diamond cubic Si [Fd-3m], interstitial N, charge -1, C2 symmetry, atom: the defect's N, with 2 Si as neighbours by r2SCAN meta-GGA => largest principal self-force constant with all other atoms frozen 61.9 eV/Å², middle eigenvalue of the on-site force-constant matrix with all other atoms held fixed 6.31 eV/Å², on-site IFC (softest axis, other atoms fixed) 0.73 eV/Å²
amorphous InGaZnO4 with 6.9 OH per nm², surface Ga atom (bonded to 3 O, and to F of the adsorbate; 1.2 Å below the adsorbate-free surface's top heavy atom) beside reacted HF (split into F (on Ga) and H (on O)), coverage 0.86 per nm² by HSE06 ΔSCF on r²SCAN+rVV10 geometries (remark: its lab check passed, but had no case like this; one small patch, and a learned potential made the glass; the surface is metastable, as it has a lower form; other products may be lower) => E_B(Ga 2p3/2) − E_B(substrate Ga 2p3/2) 0.67 eV
Σ43 (761)[-111] symmetric tilt grain boundary in bcc W by RPBE (remark: the same calculation in r2SCAN missed its lab check) => grain boundary formation energy 1.964 J m-2
In-Ga-Zn oxide (amorphous, 2:1:1 metal atomic ratio), H atom (of a hydroxyl; nearest O at 1.022 and 1.53 Å; its O has Zn at 2.04 Å (which has 4 O), In at 2.14 Å (6 O), Ga at 2.18 Å (5 O)) at interstitial H (charge +1; as a hydroxyl; nearest metals Zn at 2.4 Å, Ga at 2.5 Å, In at 2.6 Å, In at 2.7 Å and In at 2.7 Å) by r2SCAN meta-GGA (remark: such values missed their lab check, which had only other elements; a learned potential made the glass) => C_Q(²H) 0.142 MHz, quadrupole asymmetry parameter η 0.06
SrTiO3 with an amorphous structure, reaction Sr-O + H2O → Sr-OH + H-O of one molecule with one Sr-O bond, at one 2.41 Å bond picked for a low product, with the attacked Sr bonded to 7 O, and the leaving O to 1 Ti and 3 Sr at angles of 98°, 112° and 116° to the bond by rev-vdW-DF2 on r²SCAN+rVV10 geometries (remark: barely checked against measurements; a learned potential made the glass; other bonds change too; probably about 0.2 eV too low, to judge by coupled cluster on molecules; the search is unsure in glasses with a metal; the attacked bond doesn't fully break) => TS energy (relative to the isolated molecule and bare glass) -0.42 eV, reaction barrier measured from the molecule's most stable state beside the bond 0.57 eV
an isolated pair of neutral P and Au atoms, lowest electronic state found, relative to the separate atoms by scalar-relativistic r²SCAN (remark: not checked against measurements) => interaction energy ΔE_int at 1.2 Å 49.42 eV, interaction energy ΔE_int at 1.3 Å 30.17 eV, interaction energy ΔE_int at 1.4 Å 17.84 eV, interaction energy ΔE_int at 1.5 Å 9.850 eV, interaction energy ΔE_int at 1.6 Å 4.683 eV, interaction energy ΔE_int at 1.8 Å -0.658 eV
transfer of CH2CCH2 from adsorbed Ru(CH2CCH2) to the Ru(0001) surface, leaving a Ru adatom by rev-vdW-DF2 (remark: this method missed its lab check) => activation energy (E_a) relative to the adsorbed reactant state 0.27 eV
gas-phase ligand exchange WH2Cp2 + Al(CH3)3 → WH2(CH3)Cp + Al(CH3)2Cp by r²SCAN-D4//ωB97X-D3(BJ) (remark: not checked against measurements) => enthalpy change of the reaction at 298 K 211.0 kJ mol⁻¹
H-terminated Si0.5Ge0.5(100)-(2×1) with one H per dimer atom, etch step (*GeH)(*Si)2Si(OH) + H2O(g) → (*Si)2Si(OH)2 + *GeH2 (H2O breaking the Si-Ge dimer bond), reacting Si initially bonded to O (1.66 Å), Si (2.35 Å), Si (2.36 Å) and Ge (2.47 Å), breaking the 2.47 Å bond, cell area 1.22 nm² by RPBE//r²SCAN+rVV10 (remark: not checked against measurements; one random arrangement of the alloy) => initial-state adsorption energy E_ad (negative for binding) -0.15 eV, reaction energy ΔE_r (product relative to isolated reactants) -0.35 eV
3C-silicon carbide, Si vacancy (V_Si), +1 charge state in 3C, total spin 1/2, near-C_2v symmetry by HSE06 hybrid DFT (remark: a lower, rearranged state exists; the state is in doubt; may be spin-contaminated) => total carbon spin population 0.96 electrons, total silicon spin population 0.04 electrons
oxygen vacancy in amorphous indium–gallium oxide (In:Ga atomic ratio 3:1) by r²SCAN + transition-state theory (remark: a learned potential made the glass; not checked against measurements) => σ(E_a) of the defect diffusivity across samples, q = +2, T = 100–400 °C 0.14 eV
thermal ALD of Al3Ta on Al-terminated Al3Ta(110) from TaCp(CO)4, then AlCl3, then H2, doses: 10 Pa for 2 s then 100 Pa for 10 s then 100 Pa for 10 s, with 5 s purges by a mean-field microkinetic model on optB88-vdW//rev-vdW-DF2 (worse than guessing on published processes) (remark: this model missed its lab check; the model has no sink for the precursor's carbon, so any that stays limits growth; saturation is unsure, as dense layers rebuild the surface; no growth of Al3Ta, with solid TaC favoured; that may be false, as this functional puts deposition too far uphill) => net Al gain per ALD cycle at a substrate temperature of 100 °C 0.00 atoms/nm², net Ta gain per ALD cycle at a substrate temperature of 100 °C 0.00 atoms/nm²
CH* + O* → OH* + C* on the Rh(111) surface by harmonic transition-state theory on optB88-vdW//rev-vdW-DF2 (remark: the same calculation in rev-vdW-DF2 missed its lab check on barriers) => lg(k_f/s⁻¹) at 200 °C, site-normalised, unit coverages -5.9, lg(k_f/s⁻¹) at 300 °C, site-normalised, unit coverages -2.5, lg(k_f/s⁻¹) at 400 °C, site-normalised, unit coverages -0.1, log10 of the site-normalized backward rate constant in s⁻¹ at unit coverages, 300 °C 2.4
V2AlC (vanadium aluminum carbide) [#194], vanadium-site Cu (Cu_V) by PBEsol on r²SCAN geometries (remark: not checked against measurements) => E_sol(Cu), μ_Cu = E_bulk(Cu), μ_V = E_bulk(V) 2.61 eV
gas-phase dissociative ionization e⁻ + Ga(iPr)2 → Ga(iPr) + iPr⁺ + 2 e⁻ by r²SCAN-D4//ωB97X-D3(BJ) (remark: not checked against measurements) => E_th (thermochemical, 0 K) 8.50 eV
amorphous In-Ga oxide (In:Ga = 1:1), Ga atom (bonded to 5 O at 1.82 to 2.31 Å), defect-free, quenched sample 2 by HSE06 on r²SCAN geometries (remark: such values missed their lab check; a learned potential made the glass) => ⁷¹Ga quadrupolar coupling constant C_Q -25.5 MHz
thermal ALD growth of Mo on the Mo(321) surface by alternating pulses of (η5-C5H5)Mo(CO)2(NO) and N2H4, doses: 10 Pa for 2 s then 100 Pa for 10 s, with 5 s purges by a mean-field microkinetic model on optB88-vdW//rev-vdW-DF2 (worse than guessing on published processes) (remark: this model missed its lab check; every site acts as a step edge in the model; the model has no sink for the precursor's carbon, so any that stays limits growth; saturation is unsure, as dense layers rebuild the surface; no growth of Mo, with solid C favoured; that may be false, as this functional puts deposition too far uphill) => net Mo gain per ALD cycle at a substrate temperature of 200 °C 0.00 atoms/nm²
Ge–Ge bond cleavage in Ge(GeH3)(OH)2-GeH3 (Ge cluster model) by H2O, assisted by NH3, in aqueous solution, 1 M etchant, 3 more waters treated explicitly, associative channel by PBE0-D3(BJ)/SMD//B3LYP-D4 (remark: this method missed its lab check) => free energy of the pre-reaction complex with respect to the isolated reactants at 25 °C 12.7 kJ mol⁻¹, G(first intermediate, adduct) − G(separated reactants) at 25 °C 52.3 kJ mol⁻¹, ΔG_TS2 (Ge-Ge breaking, T = 25 °C, relative to the free reactants) 90.2 kJ mol⁻¹, G_rel of intermediate 2 after bond scission and attachment of a new group to the center (25 °C, reference: separated reactants) 78.3 kJ mol⁻¹, free energy of the H-transfer transition state TS3 relative to the isolated reactants at 25 °C 96.8 kJ mol⁻¹, ΔG of the product complex vs. separated reactants (25 °C) 16.8 kJ mol⁻¹
gas-phase reaction H2O + Si(OH)3(Si(OH)3) → SiH(OH)3 + Si(OH)4, second reactant: a molecular model of an oxygen vacancy, which is an Si-Si bond; surface modeled: silica by ωB97X-D3(BJ) => Δ‡S at 298 K and 1 bar (singlet PES, referenced to separated reactants) -167.4 J/(mol K), ΔE_ZPE (singlet TS minus separated reactants) 10.7 kJ mol⁻¹
β-Si3N4 [P63/m], interstitial P by DD-RSH-CAM (remark: a lower state may be missing; the carriers may be the host's own; a charge may not be stable; this method missed its lab check) => E(2+/3+) - E_VBM 0.43 eV, E_CBM - E(2+/3+) 6.45 eV
single Ag atom on free-standing graphene with a six-atom vacancy (one ring removed) whose 6 edge atoms are substituted by O by rev-vdW-DF2 on r²SCAN+rVV10 geometries (remark: not checked against measurements) => ΔE‡ for passage through the sheet, relative to the landing site 0.17 eV
Ti2TlC [P63/mmc], r2SCAN structure by LAK => Fermi velocity averaged over the Fermi surface 5.51 ×10⁵ m/s
Ta(NH)Cl2 on N-terminated ε-TaN(10-11) by rev-vdW-DF2 (remark: this method missed its lab check; some starts fell apart, so it may be short-lived) => E_f (vs. Ta(s), HCl(g), NH3(g), H2(g)) -5.67 eV
N2(ads) → 2 N(ads) on Ir(111) with 13.6 preadsorbed F atoms per nm², 1.03 nm² surface supercell by rev-vdW-DF2 (remark: not checked against measurements) => ΔE_r (each adsorbed species calculated separately) 2.65 eV
In-doped wurtzite AlN with In on 8.33% of cation sites, (0001) epitaxial film, +1% biaxial strain, alloy modeled by one Al44In4N48 SQS by r²SCAN+rVV10 (remark: not checked against measurements) => longitudinal bulk acoustic wave velocity along the c axis, open circuit 10.10 km s⁻¹
reaction MoCl2Br3(g) + e⁻ → MoClBr3⁺(g) + Cl(g) + 2e⁻ by CCSD(T)//ωB97X-D3(BJ) (remark: not checked against measurements; some of this molecule's thresholds have a large triples correction) => E_th (thermochemical, 0 K) 10.32 eV
wurtzite GaN with Li on 4.17% of the cation sites and P on 4.17% of the cation sites, stress-free, one quasi-random Ga44Li2P2N48 cell by r²SCAN+rVV10 => average Born effective charge of N perpendicular to the c axis -2.62 e, average Born effective charge of N, ∥ c -2.74 e
an intermediate of the gas-phase ligand exchange ScBr3 + Al(CH3)3 → Sc(CH3)Br2 + Al(CH3)2Br, singlet, with both the old and the new bonds by ωB97M-V//ωB97X-D3(BJ) (remark: not checked against measurements) => ΔH_298 with respect to the isolated reactants -138.7 kJ mol⁻¹
wurtzite-phase Al0.67Sc0.33N (0001) layer between two grounded Ti-terminated TiN (111) contacts, 8 cation planes thick, ordered alloy with zigzag chains of the rarer cation, rock-salt TiN strained to fit the film, single domain, with 1/3 N added for each outermost cation at its top interface, polarized toward the top interface, planes counted from the interface that the polarization points away from by r²SCAN+rVV10 (remark: not checked against measurements; the electrode is strained by up to 5.6%) => out-of-plane polar displacement of cations relative to anions in cation layer 1 0.63 Å, out-of-plane polar displacement of cations relative to anions in cation layer 2 0.52 Å, out-of-plane polar displacement of cations relative to anions in cation layer 3 0.53 Å, out-of-plane polar displacement of cations relative to anions in cation layer 4 0.54 Å, out-of-plane polar displacement of cations relative to anions in cation layer 5 0.54 Å, out-of-plane polar displacement of cations relative to anions in cation layer 6 0.53 Å
gas-phase reaction SnF4(PMe3) → SnF4 + PMe3 by a collision-limit estimate on PBE0-D3(BJ) (remark: not checked against measurements) => upper-bound log10 k(p→∞) at 200 °C, with k in s⁻¹ 2.4, upper-bound log10 k(p→∞) at 300 °C, with k in s⁻¹ 5.2, upper-bound log10 k(p→∞) at 400 °C, with k in s⁻¹ 7.1
Cu(111) (clean surface), ordered monolayer of the alkyne C8H6 (R-C≡CH → RCC* + ½ H2, R = phenyl), 3.64 × 10¹⁴ molecules/cm², 1 per cell by rev-vdW-DF2 (remark: this kind of calculation missed its lab check; such tilts were far too large) => off-normal tilt of the molecular chains 42 degrees
the gas-phase dissociative electron attachment e⁻ + Cu(hfac) → Cu⁻ + hfac, hfac: hexafluoroacetylacetonato by r²SCAN-D4//ωB97X-D3(BJ) (remark: not checked against measurements) => E_th (thermochemical, 0 K) 2.57 eV